Calculated properties

crystal  symmetry  functional  result
La4AgZn3  P4/mmm  DFT (r2SCAN)  La 5d contribution to N(EF) in states per eV per La atom 1.39; La 4f contribution to N(EF) in states per eV per La atom 0.12; Ag 4d contribution to N(EF) in states per eV per Ag atom 0.067; Zn 3d contribution to N(EF) in states per eV per Zn atom 0.020
ordered Hf0.5Ti1.5N  P-3m1  DFT (r2SCAN)  Hf 5d contribution to N(EF) in states per eV per Hf atom 0.82; Ti 3d contribution to N(EF) in states per eV per Ti atom 1.27; N 2p contribution to N(EF) in states per eV per N atom 0.11
Sr2Rh4Bi3  Cmce  DFT (r2SCAN)  Sr 4d contribution to N(EF) in states per eV per Sr atom 0.28; Rh 4d contribution to N(EF) in states per eV per Rh atom 0.79; Bi 6s contribution to N(EF) in states per eV per Bi atom 0.067; Bi 6p contribution to N(EF) in states per eV per Bi atom 0.48
Mg2Cu3Zn  P63/mmc  DFT (r2SCAN)  Cu 3d contribution to N(EF) in states per eV per Cu atom 0.080; Zn 3d contribution to N(EF) in states per eV per Zn atom 0.005
SrPt2Zn3  P6/mmm  DFT (r2SCAN)  Sr 4d contribution to N(EF) in states per eV per Sr atom 0.36; Pt 5d contribution to N(EF) in states per eV per Pt atom 0.20; Zn 3d contribution to N(EF) in states per eV per Zn atom 0.011
YCo2As2  I4/mmm  DFT (r2SCAN)  Y 4d contribution to N(EF) in states per eV per Y atom 0.31; Co 3d contribution to N(EF) in states per eV per Co atom 0.44; As 4s contribution to N(EF) in states per eV per As atom 0.018; As 4p contribution to N(EF) in states per eV per As atom 0.14
YNi3Ge2  C2/m  DFT (r2SCAN)  Y 4d contribution to N(EF) in states per eV per Y atom 0.48; Ni 3d contribution to N(EF) in states per eV per Ni atom 0.54; Ge 4s contribution to N(EF) in states per eV per Ge atom 0.023; Ge 4p contribution to N(EF) in states per eV per Ge atom 0.33
LaMgAg4In2  R-3m  DFT (r2SCAN)  La 5d contribution to N(EF) in states per eV per La atom 1.30; La 4f contribution to N(EF) in states per eV per La atom 0.089; Ag 4d contribution to N(EF) in states per eV per Ag atom 0.061; In 5s contribution to N(EF) in states per eV per In atom 0.039; In 5p contribution to N(EF) in states per eV per In atom 0.71
LaSb  P4/mmm  r2SCAN+rVV10  La 5d contribution to N(EF) in states per eV per La atom 0.43; La 4f contribution to N(EF) in states per eV per La atom 0.046; Sb 5s contribution to N(EF) in states per eV per Sb atom 0.012; Sb 5p contribution to N(EF) in states per eV per Sb atom 0.14
InPu2F8  Cm  r2SCAN+U  In 5s contribution to N(EF) in states per eV per In atom 0.012; In 5p contribution to N(EF) in states per eV per In atom 0.005; Pu 6d contribution to N(EF) in states per eV per Pu atom 0.019; Pu 5f contribution to N(EF) in states per eV per Pu atom 3.93; F 2p contribution to N(EF) in states per eV per F atom 0.049
Zr2Ru  Cmcm  DFT (r2SCAN)  Zr 4d contribution to N(EF) in states per eV per Zr atom 0.72; Ru 4d contribution to N(EF) in states per eV per Ru atom 0.26
Ni2Cu5Zn2  Cm  DFT (r2SCAN)  Ni 3d contribution to N(EF) in states per eV per Ni atom 0.61; Cu 3d contribution to N(EF) in states per eV per Cu atom 0.10; Zn 3d contribution to N(EF) in states per eV per Zn atom 0.011
Ca2AgGa2  P4/mbm  DFT (r2SCAN)  Ca 3d contribution to N(EF) in states per eV per Ca atom 0.32; Ag 4d contribution to N(EF) in states per eV per Ag atom 0.038; Ga 4s contribution to N(EF) in states per eV per Ga atom 0.029; Ga 4p contribution to N(EF) in states per eV per Ga atom 0.61
Ca3Rh6Sn5  Pmmn  DFT (r2SCAN)  Ca 3d contribution to N(EF) in states per eV per Ca atom 0.20; Rh 4d contribution to N(EF) in states per eV per Rh atom 0.33; Sn 5s contribution to N(EF) in states per eV per Sn atom 0.026; Sn 5p contribution to N(EF) in states per eV per Sn atom 0.33
La2Mg5  Ibam  DFT (r2SCAN)  La 5d contribution to N(EF) in states per eV per La atom 0.96; La 4f contribution to N(EF) in states per eV per La atom 0.082
Ti6Mn5In  Immm  DFT (r2SCAN)  Ti 3d contribution to N(EF) in states per eV per Ti atom 0.92; Mn 3d contribution to N(EF) in states per eV per Mn atom 0.77; In 5s contribution to N(EF) in states per eV per In atom 0.037; In 5p contribution to N(EF) in states per eV per In atom 0.40
LaPd8Au4  I4/mmm  DFT (r2SCAN)  La 5d contribution to N(EF) in states per eV per La atom 0.22; La 4f contribution to N(EF) in states per eV per La atom 0.014; Pd 4d contribution to N(EF) in states per eV per Pd atom 0.58; Au 5d contribution to N(EF) in states per eV per Au atom 0.22
AgPdSe2  R-3m  DFT (r2SCAN)  Ag 4d contribution to N(EF) in states per eV per Ag atom 0.054; Pd 4d contribution to N(EF) in states per eV per Pd atom 0.59; Se 4p contribution to N(EF) in states per eV per Se atom 0.47
Ag8Sn3  C2/m  DFT (r2SCAN)  Ag 4d contribution to N(EF) in states per eV per Ag atom 0.058; Sn 5s contribution to N(EF) in states per eV per Sn atom 0.092; Sn 5p contribution to N(EF) in states per eV per Sn atom 0.58
Y4Ni2Zn5  P2/m  DFT (r2SCAN)  Y 4d contribution to N(EF) in states per eV per Y atom 1.02; Ni 3d contribution to N(EF) in states per eV per Ni atom 0.39; Zn 3d contribution to N(EF) in states per eV per Zn atom 0.010
Y5Ni2Zn  I4/mcm  DFT (r2SCAN)  Y 4d contribution to N(EF) in states per eV per Y atom 1.10; Ni 3d contribution to N(EF) in states per eV per Ni atom 0.33; Zn 3d contribution to N(EF) in states per eV per Zn atom 0.013
Zr8Ni21  P-1  DFT (r2SCAN)  Zr 4d contribution to N(EF) in states per eV per Zr atom 0.67; Ni 3d contribution to N(EF) in states per eV per Ni atom 0.52
TaCoIr  C2/m  DFT (r2SCAN)  Ta 5d contribution to N(EF) in states per eV per Ta atom 0.43; Co 3d contribution to N(EF) in states per eV per Co atom 0.47; Ir 5d contribution to N(EF) in states per eV per Ir atom 0.22
ScRhP  P-62m  DFT (r2SCAN)  Sc 3d contribution to N(EF) in states per eV per Sc atom 0.68; Rh 4d contribution to N(EF) in states per eV per Rh atom 0.78; P 3p contribution to N(EF) in states per eV per P atom 0.27
Y2Pd3Ge5  Ibam  DFT (r2SCAN)  Y 4d contribution to N(EF) in states per eV per Y atom 0.36; Pd 4d contribution to N(EF) in states per eV per Pd atom 0.21; Ge 4s contribution to N(EF) in states per eV per Ge atom 0.071; Ge 4p contribution to N(EF) in states per eV per Ge atom 0.24
NaAg2RuBr8  P2/m  r2SCAN+rVV10  Ag 4d contribution to N(EF) in states per eV per Ag atom 0.50; Ru 4d contribution to N(EF) in states per eV per Ru atom 1.33; Br 4p contribution to N(EF) in states per eV per Br atom 0.40
LaNiRhSbAs  P4/nmm  DFT (r2SCAN)  As 4s contribution to N(EF) in states per eV per As atom 0.021; As 4p contribution to N(EF) in states per eV per As atom 0.11
Sc4MgCu2Au  R-3m  DFT (r2SCAN)  Sc 3d contribution to N(EF) in states per eV per Sc atom 1.06; Cu 3d contribution to N(EF) in states per eV per Cu atom 0.12; Au 5d contribution to N(EF) in states per eV per Au atom 0.078
Mg4Pt2InGa  P-6m2  DFT (r2SCAN)  Pt 5d contribution to N(EF) in states per eV per Pt atom 0.15; In 5s contribution to N(EF) in states per eV per In atom 0.052; In 5p contribution to N(EF) in states per eV per In atom 0.59; Ga 4s contribution to N(EF) in states per eV per Ga atom 0.052; Ga 4p contribution to N(EF) in states per eV per Ga atom 0.58
YRh2Ga  R-3m  DFT (r2SCAN)  Y 4d contribution to N(EF) in states per eV per Y atom 0.45; Rh 4d contribution to N(EF) in states per eV per Rh atom 0.38; Ga 4s contribution to N(EF) in states per eV per Ga atom 0.030; Ga 4p contribution to N(EF) in states per eV per Ga atom 0.30
Sc2Ni2In  Cmmm  DFT (r2SCAN)  Sc 3d contribution to N(EF) in states per eV per Sc atom 0.56; Ni 3d contribution to N(EF) in states per eV per Ni atom 0.42; In 5s contribution to N(EF) in states per eV per In atom 0.035; In 5p contribution to N(EF) in states per eV per In atom 0.45
AgZn4Ga5  C2/m  DFT (r2SCAN)  Ag 4d contribution to N(EF) in states per eV per Ag atom 0.048; Zn 3d contribution to N(EF) in states per eV per Zn atom 0.011; Ga 4s contribution to N(EF) in states per eV per Ga atom 0.093; Ga 4p contribution to N(EF) in states per eV per Ga atom 0.35